Computed values

When K₂NiCl₄ (P4/mmm) is calculated with GGA-PBEsol (remark: doubtful), the me* is 1.34 m0.
When InGa₂As₃ (P3m1) (biaxially strained by +1.6% in the (101̄0) plane) is calculated with PET-MAD-S 1.6+D3(BJ) (machine-learned potential), the frequency of the lowest Γ-point optical mode (negative values denote imaginary frequencies) is 47.17 1/cm.
We ran GGA-PBE on WC-type MoC and found that its K0 is 348 GPa.
When PbSc₂TiO₆ (R32) is calculated with MACE-MPA-0 (machine-learned potential), the formation enthalpy is -2.82 eV/atom.